Simulation summary

1. 4-layer stack of InSe in AbbA BccB CaaC AbbA stacking, notation starts at the bottom, capitals mark anions, subject to a perpendicular field D/ε0, positive when directed upward, structure kept fixed, step is the potential change from the lower vacuum to the upper, net of the bare applied-field drop: LDA (remark: not checked against measurements) potential step ΔV under a vertical field of 2 V/nm 5834.1 mV
2. initially bare bixbyite Y2O3(111), after adsorbing 6.2 HCl per nm², removal of one surface atom as YCl3(g), 1.94 nm² cell: rev-vdW-DF2//r²SCAN+rVV10 (remark: not checked against measurements; a rebuilt layer, which a real surface needn't reach; an upper bound) E_removal (easiest site found, any ligands from the surface) 5.73 eV
3. uncharged aqueous species [W(OH)₄(H₂O)₂], distorted octahedral, triplet: ωB97M-V/SMD//B3LYP-D4 with no outer waters highest occupied molecular orbital (HOMO) energy -6.897 eV, LUMO level (possibly a diffuse orbital) 0.613 eV, solvation free energy (continuum model) -183.7 kJ/mol, dipole moment μ 13.41 D
4. bare Co(0001), surface Co atom (bonded to 9 Co, and to O of the adsorbate; 0.1 Å above the adsorbate-free surface's top heavy atom; one of 3 alike) beside reacted N2O (split into N2 (on Co) and O (on Co)), coverage 1.19 per nm²: PBEsol ΔSCF on r²SCAN+rVV10 geometries (remark: its calibration, in a metal, may not carry over; other products may be lower; about the mean of a spin-split line) Co 2p3/2 BE (vs. EF, one-point calibration to experiment) 778.34 eV
5. neutral loss of CO on electron ionization of gaseous Pt(CO)₂(NH₃) (products: Pt(CO)(NH₃)⁺ + CO + 2 e⁻): r²SCAN-D4//ωB97X-D3(BJ) (remark: not checked against measurements) thermochemical onset at 0 K 9.01 eV
6. monoclinic ZrO2 (P21/c), Te on O's site, on the O site with 3 Zr neighbours at a mean 2.09 Å, net spin 0 μB at charge +2 and 1 μB at charge +1, in a metastable form at charge +1: HISS (remark: it has rearranged away from the named sites; one charge is never the lowest (negative U); such values missed their lab check) vertical PL energy, conduction band electron captured by the defect at q = +2 0.52 eV, vertical electron photoionization energy of the defect in charge state +1 3.91 eV
7. the gas-phase dissociative ionization e⁻ + MoOF → MoF + O⁺ + 2 e⁻: PBE0-D3(BJ)//ωB97X-D3(BJ) (remark: not checked against measurements) thermochemical onset at 0 K 20.06 eV
8. the reaction Co(CH2CHCH2)(CO)3* → Co(CH2CHCH2)(CO)2* + CO* on Co/Si-terminated CoSi(100): harmonic transition-state theory on optB88-vdW//rev-vdW-DF2 (remark: the same calculation in rev-vdW-DF2 missed its lab check on barriers) lg(k_fwd/s⁻¹) at 200 °C 10.9, lg(k_fwd/s⁻¹) at 300 °C 11.4, lg(k_fwd/s⁻¹) at 400 °C 11.7, log10 of the site-normalized backward rate constant in s⁻¹ at unit coverages, 300 °C -6.8, log10 of the fraction of gas-phase collisions with the surface that lead to reaction at 300 °C 0.0
9. gas-phase dissociative electron attachment e⁻ + ZnEt(nBu) → ZnEt⁻ + nBu: ωB97M-V//ωB97X-D3(BJ) (remark: not checked against measurements) thermochemical onset at 0 K 2.10 eV
10. Ir(111), with a quarter layer of O in fcc hollows (2×2), C atom (in C4H12NSi; bonded to 3 H and Si; one of 2 alike) of reacted SiMe3(NMe2) (split into C4H12NSi (on Ir and O) and CH3 (on O)), coverage 0.98 per nm²: r²SCAN on r²SCAN+rVV10 geometries (remark: other products may be lower) ground-state q_Bader(C) -0.80 e, CLS_max − CLS_min for C 1s over like atoms (initial state) 0.34 eV
11. α-quartz SiO2 (P3221), P on Si's site next to Sn on Si's site, charge +1: r2SCAN Bader atomic charge at a single O site (distance to defect centre: 3.1 Å) -1.40 e, Bader atomic charge at a single Si site (distance to defect centre: 3.5 Å) 3.24 e, Bader atomic charge at a single Si site (distance to defect centre: 3.6 Å) 3.22 e, Bader atomic charge at a single Si site (distance to defect centre: 3.8 Å) 3.23 e, Bader atomic charge at a single Si site (distance to defect centre: 4.0 Å) 3.22 e, Bader atomic charge at a single Si site (distance to defect centre: 4.1 Å) 3.23 e
12. one Au atom on free-standing graphene with a trivacancy: r²SCAN+rVV10 (remark: not checked against measurements; the atom falls into the opening, which then holds it; leaving the opening costs more) out-of-plane migration barrier through the layer from the landing site 0.00 eV
13. HfF₄ surface with (100) orientation, reaction Hf* + PEt3(g) → Hf(PEt3)* at a top Hf atom (originally bonded to 6 F), A = 1.52 nm² per surface cell: RPBE//r²SCAN+rVV10 (remark: not checked against measurements) ΔE_rxn for the ligand-uptake step -0.46 eV
14. gas-phase ion-pair process e⁻ + CuCl(OH) → CuCl⁺ + OH⁻ + e⁻: CCSD(T)//ωB97X-D3(BJ) (remark: not checked against measurements) thermochemical onset at 0 K 10.84 eV
15. gas-phase reaction WF6 + Si(O)(OSiH3)2 → W(OSiF(OSiH3)2)F5, second reactant: a molecular model of a silanone, which is an Si=O; surface modeled: silica: ωB97X-D3(BJ) ΔS_rxn at 298 K and 1 bar -164.3 J/(mol K), change in zero-point energy on reaction 7.4 kJ/mol
16. gas-phase dissociative ionization e⁻ + Si(OH)(OEt)2 → Si(OH)(OEt) + OEt⁺ (rearranged) + 2 e⁻: B2GP-PLYP-D3(BJ)//ωB97X-D3(BJ) (remark: not checked against measurements) thermochemical onset at 0 K 9.13 eV
17. Rh(111) (clean surface), Cl atom (in AlCl2; bonded to Al) of reacted AlCl3 (split into AlCl2 (on Rh) and Cl (on Rh)), surface coverage 1.01 nm⁻²: r²SCAN on r²SCAN+rVV10 geometries (remark: other products may be lower) ground-state q_Bader(Cl) -0.79 e, Bader charge on core-ionised Cl, counting the hole's positive charge -0.04 e, adsorbate's uptake of Bader electrons in response to core ionisation (overstates the charge transfer) 0.60
18. wurtzite ZnO doped with 33.3% Mg on the cation sites, film orientation (0001), +1% biaxial strain, single quasi-random Zn₃₂Mg₁₆O₄₈ supercell, mono-domain: r2SCAN (remark: not checked against measurements) piezoelectric stress coefficient e33 1.57 C/m², piezoelectric stress coefficient e31 -0.58 C/m², piezoelectric stress coefficient e15 -0.42 C/m², e31,f -1.52 C/m²
19. NiAl(110) (clean surface), Mo atom (in Cl3MoO; bonded to O and 3 Cl, and to Ni and Al of the surface) of reacted MoOCl4 (split into Cl3MoO (on Al and Ni) and Cl (on Al and Ni)), surface coverage 1.08 nm⁻²: r²SCAN ΔSCF on r²SCAN+rVV10 geometries (remark: not checked against measurements; other products may be lower; less sure for a transition metal in a compound) vacuum-referenced Mo 3d5/2 BE shift (WF of the adsorbate-free surface added) from Mo coordinated to O and 4 Cl in MoOCl₄ vapor -6.28 eV, initial-state part of the Mo 3d5/2 shift (relative to Mo bonded to O and 4 Cl in gaseous MoOCl4, after adding the adsorbate-free surface's work function) -2.60 eV, final-state (screening) part of the Mo 3d5/2 shift (relative to Mo bonded to O and 4 Cl in gaseous MoOCl4, after adding the adsorbate-free surface's work function) -3.68 eV
20. surface reaction Al(C₂H₅)I₂_ads → AlI₂_ads + C₂H₅_ads at the Al/Sc-terminated (111) surface of Al₃Sc: optB88-vdW//rev-vdW-DF2 (remark: the same calculation in rev-vdW-DF2 missed its lab check) Ea from the adsorbed reactant 1.13 eV, apparent activation energy relative to the gas-phase reactant -1.26 eV
21. bare Mo(110), surface Mo atom (bonded to 10 Mo, and to O and Ru of the adsorbate; level with the adsorbate-free surface's top heavy atom; one of 3 alike) beside reacted RuO4 (split into ORu (on Mo) and 3 × O (on Mo)), coverage 0.89 per nm²: PBEsol ΔSCF on r²SCAN+rVV10 geometries (remark: its lab check passed, but had no case like this; other products may be lower) Mo 3d5/2 BE (vs. EF, one-point calibration to experiment) 227.88 eV, Mo 3d5/2 BE shift from the substrate signal -0.02 eV
22. aqueous-phase Si–N bond scission via acidic hydrolysis with H₃O⁺ at the Si(OH)₂-NH site of a Si(OH)₂NH(SiH₂NH)₃ ring cluster representing silicon nitride, associative pathway, 3 additional explicit waters, etchant concentration 1 mol/L: LC-ωPBE-D3(BJ)/SMD//B3LYP-D4 (remark: this method missed its lab check; in ωB97M-V/SMD it lies below a neighboring minimum, so is no barrier from that side) ΔG(separated reactants → TS2) at 25 °C (H transfer) 35.0 kJ/mol, ΔG‡ for Si-N bond cleavage via TS3 measured from the separated reactants at 25 °C 41.5 kJ/mol
23. gas-phase dissociative electron attachment e⁻ + V(O)Me3 → VMe3⁻ + O: B2GP-PLYP-D3(BJ)//ωB97X-D3(BJ) (remark: not checked against measurements) thermochemical onset at 0 K 6.29 eV
24. 3-layer stack of GaSe in AbbA BccB CbbC stacking, sites labeled bottom to top, uppercase for anions and lowercase for cations: optB86b-vdW (remark: not checked against measurements) vertical distance between the adjacent surface atomic planes of layers 1 and 2, counted from the bottom 3.210 Å, vertical distance between the adjacent surface atomic planes of layers 2 and 3, counted from the bottom 3.248 Å